We ran r2SCAN+rVV10 on a lone H2S molecule on a substrate-free, pristine SiO2 sheet with the hexagonal bilayer structure (TS geometry for crossing the membrane) and found that its opening enlargement, mean lateral displacement of the nearest O atoms away from the guest is 0.17 Å and its opening enlargement, mean lateral displacement of the nearest Si atoms away from the guest is 0.05 Å.